Calculated properties

formula; space group; system; theory; remark; average in-plane stress (σxx + σyy)/2 (tensile > 0) [GPa]
Ge5SnS5Te; P3m1; -3.6% biaxial strain in the (0001) plane; rVV10; -; -1.222
WSe3; Pm-3m; +2.4% biaxial strain in the (001) plane, other dimensions held; DFT-r2SCAN; -; 4.095
GeTiO₄; Cc; -2% biaxial strain in the (100) plane; rigid-ion Morse (force field); doubtful; -0.543
CaFe2O4-type SrIn₂O₄; -; -3% biaxial strain in the (010) plane; DFT-PBEsol; -; -7.798
α-Sr₂VO₄; -; +3% biaxial strain in the (001) plane; DFT-r2SCAN; doubtful; 5.061
SnSi₄Ge₂C; Cm; -3% biaxial strain in the (001) plane; DFT-PBEsol; -; -4.954
WMo2Se2Te4; P3m1; -2% biaxial strain in the (0001) plane; SCAN+rVV10; -; -3.800
Sr2ZnTe2F2; P-4m2; +2.4% biaxial strain in the (100) plane; TM; -; 2.292
Sb2S2Se; R-3m; -2.25% biaxial strain in the (0001) plane, other dimensions held; r2SCAN+D3(BJ); -; -3.092
ordered In₀.₅Ga₀.₂₅Al₀.₂₅Se; C2; +4.5% biaxial strain in the (001) plane; DFT-PBEsol; doubtful: two programs disagree under PBEsol; 1.294
SrV₂O₆; C2/m; +2.4% biaxial strain in the (010) plane, other dimensions held; DFT-PBEsol; doubtful: two programs disagree under PBEsol; 1.823
Ti₃AuN; Pm3̄m; +1% biaxial strain in the (001) plane; HISS; -; -0.122
InGa₂BSb₃P; Cm; +2% biaxial strain in the (010) plane; r2SCAN+D3(BJ)-ATM; -; 2.233
IrPtSn₄; P4/mmm; +1.6% biaxial strain in the (001) plane; r2SCAN+SOC; -; 2.461
rhombohedral BaBiO₃; -; +2.25% biaxial strain in the (11-20) plane, other dimensions held; PET-MAD-S 1.6 (machine-learned potential); -; 5.107
Ba₃Sc₄O₉; R3̄; +3% biaxial strain in the (11-20) plane; DFT-r2SCAN; -; 7.539
rhombohedral KNbO₃; R3m; +1% biaxial strain in the (10-10) plane; DFT-PBEsol; -; 1.936
Ag₃As₁₁; Cm; -2% biaxial strain in the (001) plane; DFT-r2SCAN; doubtful: a label or description may not fit the structure that was computed; -1.444
Ga₂CS; I4̄2d; -3.6% biaxial strain in the (100) plane, other dimensions held; DFT-r2SCAN; -; -11.21
La₄Se₃O₄; Amm2; -2.4% biaxial strain in the (010) plane; DFT-r2SCAN; -; -3.751
SiO₂; Cc; +1.6% biaxial strain in the (010) plane, other dimensions held; BKS (force field); doubtful: it relaxed to a cell whose proportions differ from the given one's by over 8%; 2.420
Cd2Zn3S3Se2; Imm2; +3% biaxial strain in the (010) plane, other dimensions held; DFT-r2SCAN; -; 4.028
Cs₄Cu₃Ag; Pmm2; +2% biaxial strain in the (001) plane; DFT-r2SCAN; -; 0.389
Nb₂W₅; R3̄m; +1% biaxial strain in the (0001) plane; DFT-HSE06; doubtful: differences from other cells or methods may come from unequal k-meshes, smearings or other settings; 2.934
In₄N₂PSb; P3m1; -3% biaxial strain in the (0001) plane, other dimensions held; DFT-HSE06; -; -5.758
Y₃Rh₂Ag; P4/mmm; -1.5% biaxial strain in the (001) plane; DFT-r2SCAN; -; -2.300
NaLiCdO₂; C2/m; +2.25% biaxial strain in the (001) plane, other dimensions held; DFT-PBEsol; -; 3.468
Pt₈NiPd; P4/m; +0.8% biaxial strain in the (001) plane; DFT-r2SCAN; -; 1.797
Ba₂Zn₄Bi₃P; C222; -1.5% biaxial strain in the (001) plane; DFT-r2SCAN; -; -1.751
zinc-blende HgSe; F-43m; +1% biaxial strain in the (110) plane; TPSSh; -; 0.705
HgGa₄P₄Se; R3m; +1.5% biaxial strain in the (0001) plane; MS0; -; 2.513
ordered SnS₀.₄Se₀.₄Te₀.₂; R3m; +2.4% biaxial strain in the (10-10) plane; DFT-HSE06; -; 1.133